DFT results

the Mg-Cu-Zn compound Mg$_{4}$Cu$_{2}$Zn$_{3}$ (space group C2/m) was studied in DFT (r2SCAN), where its field gradient Vzz (Cu) equals 2.52 ×10²¹ V/m², its field gradient's asymmetry (Cu) equals 0.74, its quadrupole coupling size (Cu) equals 13.4 MHz and its highest NQR line (Cu) equals 7.30 MHz.

Y3Ir2In3 (space group P-62m) was studied in DFT (r2SCAN), where its field gradient Vzz (Y) equals 8.43 ×10²¹ V/m², its field gradient's asymmetry (Y) equals 0.21, its field gradient Vzz (In) equals -10.1 ×10²¹ V/m², its field gradient's asymmetry (In) equals 0.80, its quadrupole coupling size (In) equals 188 MHz and its highest NQR line (In) equals 29.7 MHz.

the Cu-Zn-Al compound Cu$_{6}$Zn$_{5}$Al (space group Cmmm) was studied in DFT (r2SCAN), where its field gradient Vzz (Al) equals -0.07 ×10²¹ V/m², its field gradient's asymmetry (Al) equals 0.34, its quadrupole coupling size (Al) equals 0.257 MHz and its highest NQR line (Al) equals 0.075 MHz.

Within DFT (r2SCAN), the Y-Pd-Ag compound Y$_{2}$Pd$_{3}$Ag$_{4}$ (space group C2/m) is found to have a field gradient Vzz (Y) of 2.05 ×10²¹ V/m² and a field gradient's asymmetry (Y) of 0.89.

SrNiHf₂N₄ (space group Cmcm, orthorhombic) was studied in DFT (r2SCAN), where its field gradient Vzz (Sr) equals -5.05 ×10²¹ V/m², its field gradient's asymmetry (Sr) equals 0.24, its quadrupole coupling size (Sr) equals 37.3 MHz, its highest NQR line (Sr) equals 6.18 MHz, its field gradient Vzz (Ni) equals -4.46 ×10²¹ V/m² and its field gradient's asymmetry (Ni) equals 0.10.

SrMgPt2Ga (space group I-4m2) was studied in DFT (r2SCAN), where its field gradient Vzz (Sr) equals 6.50 ×10²¹ V/m², its field gradient's asymmetry (Sr) equals 0.00, its quadrupole coupling size (Sr) equals 47.9 MHz, its highest NQR line (Sr) equals 7.98 MHz, its field gradient Vzz (Mg) equals 0.37 ×10²¹ V/m² and its field gradient's asymmetry (Mg) equals 0.00.

Within DFT (r2SCAN), Ca$_{4}$Ta$_{2}$O$_{9}$ (calcium tantalum oxide) (space group P$\bar{3}$c1) is found to have a field gradient Vzz (Ta) of 11.0 ×10²¹ V/m², a field gradient's asymmetry (Ta) of 0.00, a quadrupole coupling size (Ta) of 846 MHz and a highest NQR line (Ta) of 181 MHz.

Within r²SCAN+rVV10, Bi$_{2}$AgSbS$_{6}$ (space group R3) is found to have a field gradient Vzz (Ag) of 19.8 ×10²¹ V/m², a field gradient's asymmetry (Ag) of 0.00, a field gradient Vzz (Sb) of -0.20 ×10²¹ V/m², a field gradient's asymmetry (Sb) of 0.00, a quadrupole coupling size (Sb) of 2.64 MHz and a highest NQR line (Sb) of 0.791 MHz.

Sc$_{3}$AsS$_{2}$ (space group P$\bar{3}$m1) was studied in DFT (r2SCAN), where its field gradient Vzz (As) equals 0.69 ×10²¹ V/m², its field gradient's asymmetry (As) equals 0.00, its quadrupole coupling size (As) equals 5.22 MHz, its highest NQR line (As) equals 2.61 MHz, its field gradient Vzz (S) equals -0.67 ×10²¹ V/m² and its field gradient's asymmetry (S) equals 0.00.

the Ta-Fe-Ni-Sn compound Ta$_{2}$FeNiSn$_{2}$ (space group I$\bar{4}$2d) was studied in DFT (r2SCAN), where its field gradient Vzz (Ni) equals -0.78 ×10²¹ V/m², its field gradient's asymmetry (Ni) equals 0.00, its quadrupole coupling size (Ni) equals 3.05 MHz, its highest NQR line (Ni) equals 1.53 MHz, its field gradient Vzz (Sn) equals -2.76 ×10²¹ V/m² and its field gradient's asymmetry (Sn) equals 0.90.

Within DFT (r2SCAN), Sc6Co5Cu (space group Immm) is found to have a field gradient Vzz (Cu) of 0.20 ×10²¹ V/m², a field gradient's asymmetry (Cu) of 0.53, a quadrupole coupling size (Cu) of 1.06 MHz and a highest NQR line (Cu) of 0.557 MHz.

Ca$_{2}$TeO$_{5}$ (space group C2/c) was studied in DFT (r2SCAN), where its field gradient Vzz (Ca) equals 2.77 ×10²¹ V/m², its field gradient's asymmetry (Ca) equals 0.51, its quadrupole coupling size (Ca) equals 2.73 MHz, its highest NQR line (Ca) equals 0.570 MHz, its field gradient Vzz (Te) equals 23.3 ×10²¹ V/m² and its field gradient's asymmetry (Te) equals 0.51.

LiTlOs$_{2}$O$_{8}$ (lithium thallium osmium oxide) (space group C2/m) was studied in DFT (r2SCAN), where its field gradient Vzz (Li) equals -0.07 ×10²¹ V/m², its field gradient's asymmetry (Li) equals 0.10, its quadrupole coupling size (Li) equals 0.069 MHz, its highest NQR line (Li) equals 0.035 MHz, its field gradient Vzz (Tl) equals -9.81 ×10²¹ V/m² and its field gradient's asymmetry (Tl) equals 0.22.

Within DFT (r2SCAN), Ba$_{3}$NaSbO$_{6}$ (space group R$\bar{3}$c) is found to have a field gradient Vzz (Na) of -1.50 ×10²¹ V/m², a field gradient's asymmetry (Na) of 0.00, a quadrupole coupling size (Na) of 3.76 MHz, a highest NQR line (Na) of 1.88 MHz, a field gradient Vzz (Ba) of -12.3 ×10²¹ V/m² and a field gradient's asymmetry (Ba) of 0.70.

Y₂RuF₂ (space group I4/mmm, tetragonal) was studied in DFT (r2SCAN), where its field gradient Vzz (Y) equals -7.70 ×10²¹ V/m², its field gradient's asymmetry (Y) equals 0.00, its field gradient Vzz (Ru) equals 11.9 ×10²¹ V/m², its field gradient's asymmetry (Ru) equals 0.00, its quadrupole coupling size (Ru) equals 132 MHz and its highest NQR line (Ru) equals 39.6 MHz.

La6GeSe2S3 (space group C2/m) was studied in r²SCAN+rVV10, where its field gradient Vzz (Ge) equals 0.83 ×10²¹ V/m², its field gradient's asymmetry (Ge) equals 0.44, its quadrupole coupling size (Ge) equals 3.92 MHz, its highest NQR line (Ge) equals 0.643 MHz, its field gradient Vzz (Se) equals -1.27 ×10²¹ V/m² and its field gradient's asymmetry (Se) equals 0.57.

the Sr-Sc-Bi compound Sr$_{3}$Sc$_{2}$Bi$_{4}$ (space group C2/m) was studied in r²SCAN+rVV10, where its field gradient Vzz (Sc) equals -2.23 ×10²¹ V/m², its field gradient's asymmetry (Sc) equals 0.26, its quadrupole coupling size (Sc) equals 11.8 MHz and its highest NQR line (Sc) equals 2.52 MHz.

NaCoFeF$_{6}$ (sodium cobalt iron fluoride) (space group P$\bar{3}$1c) was studied in r²SCAN+U, where its field gradient Vzz (Na) equals -0.03 ×10²¹ V/m², its field gradient's asymmetry (Na) equals 0.00, its quadrupole coupling size (Na) equals 0.075 MHz, its highest NQR line (Na) equals 0.037 MHz, its field gradient Vzz (Co) equals 9.47 ×10²¹ V/m² and its field gradient's asymmetry (Co) equals 0.00.

the Mg-Ta-Pt compound Mg$_{3}$TaPt$_{12}$ (space group P4/mmm) was studied in DFT (r2SCAN), where its field gradient Vzz (Ta) equals -3.25 ×10²¹ V/m², its field gradient's asymmetry (Ta) equals 0.00, its quadrupole coupling size (Ta) equals 249 MHz and its highest NQR line (Ta) equals 53.3 MHz.

Zr$_{3}$SbN (space group Cmcm) was studied in DFT (r2SCAN), where its field gradient Vzz (Sb) equals 4.44 ×10²¹ V/m², its field gradient's asymmetry (Sb) equals 0.29, its quadrupole coupling size (Sb) equals 58.3 MHz, its highest NQR line (Sb) equals 17.2 MHz, its field gradient Vzz (N) equals -1.48 ×10²¹ V/m² and its field gradient's asymmetry (N) equals 0.78.

Within DFT (r2SCAN), Mn2Ru4GaGe (space group R-3m) is found to have a field gradient Vzz (Mn) of -0.22 ×10²¹ V/m², a field gradient's asymmetry (Mn) of 0.00, a quadrupole coupling size (Mn) of 1.80 MHz, a highest NQR line (Mn) of 0.539 MHz, a field gradient Vzz (Ga) of 0.40 ×10²¹ V/m² and a field gradient's asymmetry (Ga) of 0.00.

InB$_{4}$O$_{7}$ (space group Pmn2$_{1}$) was studied in DFT (r2SCAN), where its field gradient Vzz (In) equals -9.55 ×10²¹ V/m², its field gradient's asymmetry (In) equals 0.63, its quadrupole coupling size (In) equals 178 MHz and its highest NQR line (In) equals 28.7 MHz.

Within r²SCAN+rVV10, Zr$_{2}$La$_{2}$O$_{5}$Te$_{2}$ (space group I4/mmm) is found to have a field gradient Vzz (La) of 9.07 ×10²¹ V/m², a field gradient's asymmetry (La) of 0.00, a quadrupole coupling size (La) of 45.2 MHz, a highest NQR line (La) of 9.68 MHz, a field gradient Vzz (Zr) of 4.79 ×10²¹ V/m² and a field gradient's asymmetry (Zr) of 0.00.

Within DFT (r2SCAN), the Mn-Rh-Ga compound MnRh$_{6}$Ga (space group P4/mmm) is found to have a field gradient Vzz (Mn) of 0.12 ×10²¹ V/m², a field gradient's asymmetry (Mn) of 0.00, a quadrupole coupling size (Mn) of 0.972 MHz, a highest NQR line (Mn) of 0.292 MHz, a field gradient Vzz (Ga) of 0.33 ×10²¹ V/m² and a field gradient's asymmetry (Ga) of 0.00.

BaAgAu2 (space group R-3m) was studied in DFT (r2SCAN), where its field gradient Vzz (Ba) equals -6.34 ×10²¹ V/m², its field gradient's asymmetry (Ba) equals 0.00, its quadrupole coupling size (Ba) equals 36.2 MHz, its highest NQR line (Ba) equals 18.1 MHz, its field gradient Vzz (Ag) equals 10.4 ×10²¹ V/m² and its field gradient's asymmetry (Ag) equals 0.00.

Within r²SCAN+U, W$_{2}$MnLa$_{2}$Ba$_{2}$O$_{12}$ (space group R$\bar{3}$m) is found to have a field gradient Vzz (Ba) of 1.37 ×10²¹ V/m², a field gradient's asymmetry (Ba) of 0.00, a quadrupole coupling size (Ba) of 7.85 MHz, a highest NQR line (Ba) of 3.92 MHz, a field gradient Vzz (La) of -11.4 ×10²¹ V/m² and a field gradient's asymmetry (La) of 0.00.

Within DFT (r2SCAN), Mg$_{3}$Ni$_{20}$P$_{6}$ (magnesium nickel phosphide) (space group Fm$\bar{3}$m) is found to have a field gradient Vzz (P) of 1.42 ×10²¹ V/m² and a field gradient's asymmetry (P) of 0.00.

C12H12CrO6 (space group R3c) was studied in r²SCAN+rVV10, where its field gradient Vzz (Cr) equals 5.05 ×10²¹ V/m², its field gradient's asymmetry (Cr) equals 0.00, its quadrupole coupling size (Cr) equals 18.3 MHz and its highest NQR line (Cr) equals 9.16 MHz.

AlP$_{3}$N$_{3}$HBr$_{4}$Cl$_{6}$ (space group P$\bar{1}$) was studied in r²SCAN+rVV10, where its field gradient Vzz (Al) equals 0.64 ×10²¹ V/m², its field gradient's asymmetry (Al) equals 0.25, its quadrupole coupling size (Al) equals 2.26 MHz, its highest NQR line (Al) equals 0.669 MHz, its field gradient Vzz (H) equals 2.88 ×10²¹ V/m² and its field gradient's asymmetry (H) equals 0.20.

Ce$_{2}$ONCl (space group P3m1) was studied in DFT (r2SCAN), where its field gradient Vzz (O) equals -0.085 ×10²¹ V/m², its field gradient's asymmetry (O) equals 0.43, its quadrupole coupling size (O) equals 0.052 MHz, its highest NQR line (O) equals 0.015 MHz, its field gradient Vzz (N) equals -0.73 ×10²¹ V/m² and its field gradient's asymmetry (N) equals 0.09.

Within r²SCAN+rVV10, C$_{12}$H$_{8}$Cl$_{2}$N$_{4}$Ni (space group Fdd2) is found to have a field gradient Vzz (Ni) of -6.54 ×10²¹ V/m², a field gradient's asymmetry (Ni) of 0.00, a quadrupole coupling size (Ni) of 25.6 MHz, a highest NQR line (Ni) of 12.8 MHz, a field gradient Vzz (Cl) of -8.62 ×10²¹ V/m² and a field gradient's asymmetry (Cl) of 0.40.

Within r²SCAN+U, MnP$_{2}$O$_{6}$ (space group C2/c) is found to have a field gradient Vzz (Mn) of -2.47 ×10²¹ V/m², a field gradient's asymmetry (Mn) of 0.67, a quadrupole coupling size (Mn) of 19.7 MHz, a highest NQR line (Mn) of 5.50 MHz, a field gradient Vzz (P) of -7.49 ×10²¹ V/m² and a field gradient's asymmetry (P) of 0.31.